First-principles data

| Compound | Symmetry | System | Method | Result |
|---|---|---|---|---|
| Ru3Ni | P-6m2 | +3% equibiaxial strain in (0001), other strain components zero | WC | mean density of states in a window of roughly ±0.2 eV centred on EF 1.047 states/eV per atom; average Fermi velocity 3.890 10⁵ m/s; ΔE vs. the undeformed cell 49.00 meV per atom; average in-plane normal stress (+ tensile, − compressive) 18.80 GPa |
| VRu | Pm-3m | in the unit cell of VFe | PBE | mean density of states in a window of roughly ±0.2 eV centred on EF 1.321 states/eV per atom; average Fermi velocity 3.575 10⁵ m/s; orientationally averaged unscreened plasma frequency 6.794 eV; direction-averaged ρλ 4.596 10⁻¹⁶ Ω m² |